Calculations on BaCr<sub>2</sub>O<sub>5</sub> (Pmmn) (+3% uniaxial strain along [001]) with HSE yield a magnetic moment of 0.00 μB/atom.

With r²SCAN, we obtain for H<sub>4</sub>CoNBr<sub>3</sub> (P6<sub>3</sub>) a calculated density of 3.513 g/cm^3, an average distance from each atom to its closest neighbor of 1.667 angstrom, a lattice constant a of 7.417 angstrom, a length of lattice vector c of 6.283 angstrom and an average Co-site bond length (6 nearest neighbors) of 2.596 angstrom.

With B3PW91, we obtain for Pb<sub>2</sub>H<sub>2</sub>Cl<sub>4</sub> (P2<sub>1</sub>/c) a theoretical band gap E<sub>g</sub> of 1.87 eV.

With RPA@r2SCAN, we obtain for HfMoS<sub>2</sub>Te<sub>2</sub> (P3m1) a formation energy per atom of -0.82 eV/atom.

Calculations on B<sub>6</sub>As<sub>5</sub>Sb (Pm) (-3% biaxial strain in the (100) plane) with PET-OMat-S (machine-learned potential) yield an energy difference ΔE with respect to the unstrained lattice of 26.22 meV per atom and an average in-plane normal stress (+ tensile, − compressive) of -9.968 GPa.

Calculations on IrAuS<sub>4</sub> (P2/m) (+1.5% biaxial strain in the (001) plane) with HSE yield a theoretical minimum direct band gap of 1.647 eV, a hole effective mass (harmonic mean over directions) of 0.684 mₑ, an energy difference ΔE with respect to the unstrained lattice of 5.485 meV per atom and an average in-plane normal stress (+ tensile, − compressive) of 3.033 GPa.

With r²SCAN, we obtain for Hf2Zr2TiSe10 (R3m) a formation energy per atom of -1.12 eV/atom.

Calculations on Sn<sub>5</sub>S<sub>7</sub> (P-3m1) (+0.8% biaxial strain in the (0001) plane) with rev-vdW-DF2 yield a density of electronic states g(E) within roughly 0.4 eV on either side of the Fermi level of 0.420 states/eV per atom and an average in-plane normal stress (+ tensile, − compressive) of 0.607 GPa.

With evGW@r2SCAN, we obtain for AgGaSO (Pc) (P1 order with 50% unlike pairs) (remark: doubtful) an imaginary part of the refractive index at 589 nm of 0.001.

With PET-OMat-S (machine-learned potential), we obtain for H<sub>2</sub>V<sub>2</sub>O<sub>5</sub> (C2/m) (+2.4% biaxial strain in the (001) plane) an energy difference ΔE with respect to the unstrained lattice of 9.303 meV per atom and an average in-plane normal stress (+ tensile, − compressive) of 6.209 GPa.

With r²SCAN, we obtain for TiCuAgF8 (P3m1) a magnetic moment of 0.09 μB/atom.

Calculations on Nb2SeS (Cm) (-1% biaxial strain in the (001) plane) with MS-B86bl yield a density of electronic states g(E) within roughly 0.4 eV on either side of the Fermi level of 0.628 states/eV per atom.

Calculations on Sc4Rh8Zn2AlGa (I4/mmm) with PET-OMat-S (machine-learned potential) yield a volume of 15.2 Å³ per atom.

With r2SCAN+rVV10, we obtain for Mo<sub>2</sub>AlN (P6<sub>3</sub>/mmc) (on the lattice of Mo2CrN) a theoretical band gap E<sub>g</sub> of 0.00 eV.

Calculations on Sc<sub>2</sub>GeTe (P6<sub>3</sub>/mmc) with r²SCAN yield a volume of 23.5 Å³ per atom.

Calculations on Ir<sub>2</sub>Ni (P-3m1) with HSE yield a density of electronic states g(E) within roughly 0.2 eV on either side of the Fermi level of 0.749 states/eV per atom and an average v<sub>F</sub> of 6.110 10⁵ m/s.

Calculations on Ti5Zn2Al (I4/mmm) with HSE yield a theoretical band gap E<sub>g</sub> of 0.00 eV.

Calculations on Ni4CuIn (F-43m) with GGA-PBEsol yield a lattice constant a of 6.638 angstrom, a calculated density of 9.383 g/cm^3 and an average distance from each atom to its closest neighbor of 2.476 angstrom.

With r²SCAN, we obtain for Al<sub>6</sub>PAs<sub>5</sub> (R3) (on the lattice of Ga6PAs5) a strong-absorption edge at α = 10 × 10⁴ cm⁻¹ of 3.363 eV, a reflectance R at λ = 589 nm of 26.99 %, a refractive index n (λ = 589 nm) of 3.163, an imaginary part of the refractive index at 589 nm of 0.000, a refractive index n (λ = 193 nm) of 1.500 and an imaginary part of the refractive index at 193 nm of 2.895.

Calculations on B<sub>4</sub>N<sub>2</sub>PSb (Cm) with r2SCAN+rVV10 yield a formation energy per atom of -0.05 eV/atom.

Calculations on Fe<sub>3</sub>As<sub>2</sub>O<sub>8</sub> (P-1) (+2% biaxial strain in the (001) plane, other dimensions held) with PET-OMat-S (machine-learned potential) yield an energy difference ΔE with respect to the unstrained lattice of 5.106 meV per atom and an average in-plane normal stress (+ tensile, − compressive) of 3.089 GPa.

With r²SCAN, we obtain for Hg<sub>4</sub>ZnSe<sub>4</sub>Te (Imm2) a volume of 29.4 Å³ per atom.

With rVV10+SOC, we obtain for shandite-type Rh<sub>3</sub>Pb<sub>2</sub>S<sub>2</sub> (-0.8% biaxial strain in the (0001) plane) a density of electronic states g(E) within roughly 0.2 eV on either side of the Fermi level of 0.530 states/eV per atom.

Calculations on Sc<sub>5</sub>C (R-3m) with r²SCAN yield a lattice constant a of 3.316 angstrom, a length of lattice vector c of 40.96 angstrom, a calculated density of 3.024 g/cm^3, an average distance from each atom to its closest neighbor of 2.778 angstrom, a minimum first-shell coordination distance d<sub>min</sub> of C of 2.278 angstrom and a longest C–neighbour distance in the first coordination sphere of 2.278 angstrom.